A (010)-oriented surface of NiCuAl (space group Imm2, No. 44) (8.3 Å thick layer) was studied in DFT (r2SCAN), where its vacuum work function equals 4.3 eV. Within DFT (r2SCAN), a (100)-oriented surface of Mg2CdO3 (space group C2/m, No. 12) (19.8 Å thick layer) (remark: doubtful: it includes the strain energy of another functional's geometry) is found to have a surface energy of 0.7 J m-2.